We ran r2SCAN on Br7IMg2V2 (Cm) (remark: not the ground state) and found that its net magnetization is 0.50 μ_B/atom.